Computed values

| Compound | Space group | Method | Remark | Result |
|---|---|---|---|---|
| C$_{14}$H$_{10}$Br$_{2}$Cu$_{2}$N$_{4}$ | P2$_{1}$/c, monoclinic | r²SCAN+rVV10 | - | E$_{hull}$ 285 meV atom⁻¹; E$_{coh}$ 5.03 eV atom⁻¹; mass density 2.38 g/cm^3 |
| Os$_{4}$Al$_{13}$ | C2/m, monoclinic | r²SCAN | - | bulk modulus B 160 GPa |
| Y$_{3}$Mg$_{3}$CuAg$_{2}$ | P$\bar{6}$2m, hexagonal | r²SCAN | - | N(E$_{F}$) 0.79 per eV per atom |
| V$_{4}$FeRu$_{5}$ | P4/mmm, tetragonal | r²SCAN | metallic, and in good metals electrons carry most of the heat | B/G 2.41; longitudinal sound velocity v$_{L}$ 6.35 km s⁻¹; shear wave velocity 3.29 km s⁻¹; average acoustic velocity 3.68 km s⁻¹; θ$_{Debye}$ 461 K; minimal lattice thermal conductivity (k$_{min}$) 1.3 W/(m·K) |
| Na3Ag2SbO6 | C2/m | r²SCAN shifted to the HSE06 gap | - | index of refraction at 589 nm for light polarized 10° from the c-axis 2.11; index of refraction at 589 nm along a principal axis tilted 15° from a 3.07; n (λ = 589 nm, E at 5° to b) 7.83 |
| Fr$_{2}$PtO$_{2}$ | I4/mmm, tetragonal | r²SCAN+rVV10 shifted to the HSE06 gap | - | E$_{onset}$ (direct absorption, α = 1/μm) 2.94 eV; calculated excess of the optical onset over the energy gap 0.02 eV; E$_{onset}$ (direct absorption, α = 10/μm) 2.98 eV; α$_{direct}$ at λ = 589 nm 0.00 per μm; ideal solar cell efficiency η (thickness L = 0.5 μm, direct absorption) 2.0 % |
| YTe | P6$_{3}$/mmc, hexagonal | r²SCAN+rVV10 | metallic, and in good metals electrons carry most of the heat | B/G 2.11; longitudinal sound velocity v$_{L}$ 4.26 km s⁻¹; shear wave velocity 2.30 km s⁻¹; average acoustic velocity 2.56 km s⁻¹; θ$_{Debye}$ 248 K; minimal lattice thermal conductivity (k$_{min}$) 0.52 W/(m·K) |
| FeAuO | Cm, monoclinic | r²SCAN | metallic, and in good metals electrons carry most of the heat | B/G 3.39; longitudinal sound velocity v$_{L}$ 2.78 km s⁻¹; shear wave velocity 1.28 km s⁻¹; average acoustic velocity 1.44 km s⁻¹; θ$_{Debye}$ 177 K; minimal lattice thermal conductivity (k$_{min}$) 0.51 W/(m·K) |
| triclinic Au₂RuF₈ | No. 2 | r²SCAN+rVV10 | - | ħω_p 0.54 eV; root-mean-square Fermi velocity 1.35 ×10⁵ m/s; ρ·λ 245 ×10⁻¹⁶ Ω m²; lowest plasma frequency ω$_{p}$ 0.13 eV; largest principal plasma frequency 0.86 eV; ρλ product along the best axis 101 ×10⁻¹⁶ Ω m² |
| Na$_{3}$TlIn$_{2}$Br$_{6}$ | C2/m, monoclinic | HSE | - | calculated smallest valence-to-conduction band separation at the same k-point 3.27 eV; calculated SOC-corrected band gap 2.90 eV; calculated direct band gap with SOC 3.19 eV |
| Zn2Ga8Sn | Cmmm | r²SCAN | - | interband ε$_{2}$ at 3 eV 13; interband ε$_{2}$ at 5 eV 3.2 |
| HoCuPb | P63/mmc | r²SCAN | - | Ho 5d projected DOS at the Fermi level (states/eV per Ho atom) 0.58; Cu 3d projected DOS at the Fermi level (states/eV per Cu atom) 0.082; Pb 6s projected DOS at the Fermi level (states/eV per Pb atom) 0.009; Pb 6p projected DOS at the Fermi level (states/eV per Pb atom) 0.15 |
| MgZn2-type Na$_{2}$Ba | - | r²SCAN | - | volume-normalised absorption cross-section of a small spherical particle in water over 400–700 nm 82 μm²/μm³; volume-normalised absorption cross-section of a small spherical particle in water over 700–1350 nm 6.5 μm²/μm³ |
| RbIrO$_{3}$ | Cmcm, orthorhombic | r²SCAN | - | magnetic moment 0.00 μB/atom |
| P$_{4}$O$_{7}$Se | P$\bar{1}$, triclinic | r²SCAN+rVV10 | - | 3p-projected electron count per P site in the occupied bands 1.5; band center ε_3p − E$_{VBM}$ of occupied P states -5.65 eV; 2p-projected electron count per O site in the occupied bands 4.7; band center ε_2p − E$_{VBM}$ of occupied O states -5.05 eV; 4p-projected electron count per Se site in the occupied bands 4.4; band center ε_4p − E$_{VBM}$ of occupied Se states -1.12 eV |
| RbYHgBr$_{6}$ | P$\bar{3}$1c, trigonal | r²SCAN+rVV10 | - | E$_{hull}$ 46 meV atom⁻¹; E$_{coh}$ 3.20 eV atom⁻¹; mass density 4.31 g/cm^3; formation enthalpy with spin-orbit coupling -1.548 eV atom⁻¹ |